Be5CN2 [P63mc] | r2SCAN meta-GGA | D_calc 2.58 g/cc | cohesive energy 5.31 eV per atom